Calculated properties

Formula, System, Method, Remark, Result
monoclinic (P21/c) Hf0.5Zr0.5O2 with S on 3.12% of the anion sites, "stress-free, one quasi-random Hf16Zr16O62S2 cell", HSE06 on r2SCAN+rVV10 geometries, not checked against measurements, calculated band gap (counting any defect levels) 3.86 eV
wurtzite-type GaN with magnesium substituted on 4.17% and niobium on 2.08% of the cation sites, "stress-free, one quasi-random Ga45Mg2NbN48 cell", HSE06 on r2SCAN+rVV10 geometries, this method missed its lab check, calculated band gap (counting any defect levels) 3.21 eV
tetragonal (P42/nmc) ZrO2 with La on 12.5% of the cation sites and Nb on 12.5% of the cation sites, "stress-free, one quasi-random Zr24La4Nb4O64 cell", HSE06 on r2SCAN+rVV10 geometries, not checked against measurements, calculated band gap (counting any defect levels) 4.77 eV
wurtzite Al₀.₆₇Sc₀.₃₃N alloyed with In at 12.5% of the cation sites, "stress-free, one quasi-random Al26Sc16In6N48 cell", PBEsol, the same calculation in HSE06 missed its lab check, calculated band gap (counting any defect levels) 2.86 eV
wurtzite Zn₀.₆₇Mg₀.₃₃O doped with Li on 4.17% of cation sites and charge-compensated by vacancies on 2.08% of the O sites, "stress-free, one quasi-random Zn30Mg16Li2O47 cell", HSE06, this method missed its lab check, calculated band gap (counting any defect levels) 3.22 eV
antiparallel bilayer of BN in Ab Ba stacking, "sites lettered from the bottom, anions in capitals", LDA, not checked against measurements, calculated band gap 4.30 eV
tetragonal (P42/nmc) HfO2 with La on 6.25% of the cation sites and Nb on 6.25% of the cation sites, "stress-free, one quasi-random Hf28La2Nb2O64 cell", r2SCAN+rVV10, "not checked against measurements; the tetragonal cell is distorted, and is tetragonal only on average", calculated band gap (counting any defect levels) 3.71 eV
tetragonal (P42/nmc) Hf0.5Zr0.5O2 with Mg on 3.12% of the cation sites and compensating vacancies on 1.56% of the O sites, "clamped to the polar phase's (001) plane at 0% biaxial strain, in its own lowest orientation, one quasi-random Zr16Hf15MgO63 cell", LDA, not checked against measurements, calculated band gap (counting any defect levels) 4.10 eV
"Al,Ta-codoped polar orthorhombic Hf₀.₅Zr₀.₅O₂ (Pca2₁) with 6.25% Al and 6.25% Ta on the cation sites", "(001) film at -2% biaxial strain, one quasi-random Hf14Zr14Al2Ta2O64 cell", r2SCAN, not checked against measurements, calculated band gap (counting any defect levels) 4.17 eV
oxygen-deficient antipolar Pbca ZrO₂ with cation fractions of 12.5% Gd and 6.25% Si compensated by vacancies at 3.12% of the oxygen positions, "stress-free, one quasi-random Zr26Gd4Si2O62 cell", HSE06 on r2SCAN+rVV10 geometries, not checked against measurements; 4f levels left out, calculated band gap (counting any defect levels) 5.26 eV
rutile TiO₂ supercell (16 formula units) with 1 Ba and 2 Ta substituting for Ti atoms, "lowest arrangement found, stress-free, space group P1", DD-PBE0 on r2SCAN+rVV10 geometries, not checked against measurements; the rutile cell is partly reconstructed; the rutile cell can't hold a distortion that may lower it, calculated band gap 3.34 eV
superlattice of alternating rutile TiO₂ and GeO₂ layers in the (100) orientation, "7 and 1 cation planes in turn, stress-free, space group P2/m", DD-PBE0 on r2SCAN+rVV10 geometries, not checked against measurements, calculated band gap 2.99 eV
Bi-doped polar orthorhombic ZrO₂ (Pca2₁) with Bi on 6.25% of cation sites and charge-compensating vacancies on 1.56% of O sites, "stress-free, one quasi-random Zr30Bi2O63 cell", r2SCAN+rVV10, not checked against measurements, calculated band gap (counting any defect levels) 2.87 eV
wurtzite polymorph of ZnO, "(0001) film at 0% biaxial strain, lowest unconstrained path found for polarization reversal in 48 formula units", HSE06 on r2SCAN+rVV10 geometries, -, calculated band gap (at the transition state) 2.58 eV
BaSnO₃ perovskite, "(001) film at +2% biaxial strain, space group P4/mmm", DD-PBE0 on r2SCAN+rVV10 geometries, not checked against measurements, calculated band gap 2.43 eV
t-phase ZrO₂ (space group P42/nmc) with 6.25 cation% Ga and 6.25 cation% Ta, "stress-free, one quasi-random Zr28Ga2Ta2O64 cell", PBEsol, not checked against measurements, calculated band gap (counting any defect levels) 3.78 eV
rutile TiO2 with 1 Sn for Ti in 8 formula units, "(101) film clamped to the lattice of RuO2, space group P-1", LDA, not checked against measurements; for one orientation of the dopants, calculated band gap 1.96 eV
polar orthorhombic (Pca21) ZrO2 with Y on 6.25% of the cation sites and compensating vacancies on 1.56% of the O sites, "clamped to the polar phase's (001) plane at +3% biaxial strain, in its own lowest orientation, one quasi-random Zr30Y2O63 cell", HSE06 on r2SCAN+rVV10 geometries, not checked against measurements, calculated band gap (counting any defect levels) 4.91 eV
a bilayer of MoSSe (S-Mo-Se from the bottom) on MoSe2 in AbA CbC stacking, "sites lettered from the bottom, anions in capitals, strained to a common lattice", HSE06 on r2SCAN+rVV10 geometries, not checked against measurements, calculated band gap 1.17 eV
layered-hexagonal Al₀.₈₃Sc₀.₁₇N (constrained flat) with O at a 12.5% anion-site fraction and cation vacancies at a 4.17% cation-site fraction for charge balance, "stress-free, one quasi-random Al38Sc8N42O6 cell", HSE06 on r2SCAN+rVV10 geometries, this method missed its lab check, calculated band gap (counting any defect levels) 3.87 eV
"Nb,N-codoped t-ZrO₂ (P42/nmc) with 3.12% Nb on the cation sublattice and 1.56% N on the anion sublattice", "stress-free, one quasi-random Zr31NbO63N cell", HSE06 on r2SCAN+rVV10 geometries, not checked against measurements, calculated band gap (counting any defect levels) 4.84 eV
Ca-doped polar orthorhombic HfO₂ (Pca2₁) with Ca on 3.12% of cation sites and charge-compensating vacancies on 1.56% of O sites, "(001) film at 0% biaxial strain, one quasi-random Hf31CaO63 cell, uniform polarization reversal with the polar and spacer layers swapping roles", HSE06 on r2SCAN+rVV10 geometries, the band's highest image may be no saddle, calculated band gap (at the transition state) 5.70 eV
polar orthorhombic (space group No. 29) ZrO₂ co-substituted with Al (6.25% of cation sites) and Sc (6.25% of cation sites) plus compensating O-site vacancies (3.12% of O sites), "stress-free, one quasi-random Zr28Al2Sc2O62 cell", r2SCAN+rVV10, not checked against measurements; a more distorted form of the stress-free polar phase is lower, calculated band gap (counting any defect levels) 4.09 eV
5-layer stack of GaS in AbbA CaaC AbbA CaaC AbbA stacking, "sites lettered from the bottom, anions in capitals", HSE06 on r2SCAN+rVV10 geometries, not checked against measurements, calculated band gap 2.52 eV